Computed values

Task: estimate the r²SCAN+rVV10 result for KMn4Sb3 (P4/mmm, no. 123).
Answer: theoretical energy band gap 0.5 eV

Task: estimate the HSE06 hybrid DFT result for ordered K0.5Na0.5F (Fd-3m, no. 227).
Answer: theoretical energy band gap 8.4 eV

Task: estimate the HSE06 hybrid DFT result for Cs3P7 (R3c).
Answer: theoretical energy band gap 3.0 eV

Q: What does HSE06 hybrid DFT give for LiLu2PS2 (P-3m1, no. 164)?
A: The theoretical energy band gap is 1.1 eV.